SCAN run on beta-tin(II) sulfide [No. 63], under uniaxial strain of +0.8% in the [010] direction finished: strong-absorption onset (α = 10 μm⁻¹) = 1.453 eV, reflectance at 589 nm = 49.80 %, refractive index n (λ = 589 nm) = 5.171, extinction coefficient at 589 nm = 1.766, refractive index n (λ = 193 nm) = 1.258, extinction coefficient at 193 nm = 2.116 [experiment: unstrained SnS (orthorhombic): refractive index = 3.6 (single crystal, infrared, extrapolated to zero wavelength, excluding lattice and free-carrier parts, infrared reflection)]